First-principles data

Compound & Symmetry & System & Theory & Remark & Result & lab value \\
\hline
amorphous SiO$_2$ surface bearing 4.1 OH groups per nm² & - & reaction [C5H7O2]* + MoF6 → F* + [C5H7O2]MoF5* at a full inhibitor layer of acetylacetone (enol) (bound by Hacac → C5H7O2* + H*; 0.7 per nm²), 1.45 nm² cell, gas at 10 Pa & transition-state theory on optB88-vdW//r2SCAN+rVV10 & not checked against measurements; a product has no bond to the surface, and might desorb; an unconfirmed saddle; one patch of a glass that a learned potential made; other bonds change too; the product can fall back, so it assumes a further step that takes 1 s; the slab has a lower form; with estimated vibrations & log10 of the net rate per site in s⁻¹, ignoring competing reactions (250 °C) -4.0; log10 of the net rate per site in s⁻¹, ignoring competing reactions (400 °C) -5.8; log10 of the net rate per site in s⁻¹, ignoring competing reactions (550 °C) -7.0 & - \\
4H-SiC & P63mc & Be on Si's site, in its lowest form at each charge & DD-r2SCAN & the spin is unsure; not checked against measurements & transition level above valence band (0/-1) 0.56 eV; pressure coefficient of the transition level's height above the valence band (0/-1) 1 meV/GPa; pressure coefficient of the transition level's depth below the conduction band (0/-1) 2 meV/GPa & SiC (phase not stated): defect level above the valence band 0.42 eV (for Be, acceptor, simplified-model analysis, Hall measurements) \\
HBr-treated amorphous HfO$_2$ (bare before treatment, 0.8 HBr/nm² adsorbed) & - & 1.20 nm² cell & r2SCAN+rVV10 & one patch of a glass that a learned potential made & highest occupied level of the slab's upper half (relative to vacuum) -6.99 eV; lowest unoccupied level of the slab's upper half (relative to vacuum) -2.81 eV & - \\
Si$_4$O$_5$N$_2$ (amorphous) & - & one Cl2 molecule, at one cell's lowest site, centred 2.72 Å from the nearest atom of the undisturbed glass, closest contact Cl to O 2.82 Å, at rest & r2SCAN+rVV10 & a learned potential made the glass; for the intact gas, which may also react with the glass & harmonic wavenumber of the guest with the glass held still (highest mode) 550 cm-1; harmonic wavenumber of the guest with the glass held still (2nd highest mode) 200 cm-1; harmonic wavenumber of the guest with the glass held still (3rd highest mode) 180 cm-1; harmonic wavenumber of the guest with the glass held still (4th highest mode) 90 cm-1; harmonic wavenumber of the guest with the glass held still (5th highest mode) 80 cm-1; harmonic wavenumber of the guest with the glass held still (6th highest mode) 70 cm-1 & - \\
amorphous In-Ga-Zn-O (In:Ga:Zn = 4:1:1) & - & O atom (neighbours Zn at 1.97 Å (which has 4 O), In at 2.09 Å (5 O), In at 2.09 Å (3 O); 3.5 Å from the defect) at an O vacancy holding one H (charge 0; as H on metal; the missing O was bonded to 1 In and 2 Ga; nearest metals In at 1.9 Å, Zn at 2.0 Å, In at 2.4 Å, In at 2.5 Å and Ga at 3.4 Å) & LAK on r2SCAN geometries & a learned potential made the glass; the structure isn't a minimum in HSE06; this form is never the stable one in HSE06 & net s spin on the atom (in its PAW sphere) 0.004 electrons; net p spin on the atom (in its PAW sphere) 0.065 electrons & - \\
gas-phase dissociation W(OMe)⁺ → W⁺ + OCH3 & - & - & ωB97M-V//ωB97X-D3(BJ) & not checked against measurements & dissociation energy at 0 K 4.51 eV & - \\
the gas-phase reaction WF6(PH3) → WF6 + PH3 & - & - & CCSD(T)//PBE0-D3(BJ) & a ligand is only loosely held & bond dissociation enthalpy at 298 K 0.7 kJ/mol & - \\
gaseous SnBr4⁺ & - & doublet, cation of: tin tetrabromide & ωB97X-D3(BJ) & - & shortest Sn-Br distance (center to ligand) 2.371 Å; longest Sn-Br distance (center to ligand) 2.502 Å; smallest Br-Sn-Br angle 71 degrees; largest Br-Sn-Br angle 121 degrees & - \\